Computed values

HgZnBe2Te4 in I-4 was studied in r2SCAN+rVV10, where its net magnetic moment equals 0.00 μB/atom.
Within hybrid DFT (HSE06), WO3 in Iba2 is found to have a net magnetic moment of 0.00 μB/atom.
Sc2SeS in P-6m2 was studied in DFT (r2SCAN), where its net magnetic moment equals 0.00 μB/atom.
Li5Pt2Ge4 in P-3m1 was studied in DFT (r2SCAN), where its net magnetic moment equals 0.00 μB/atom.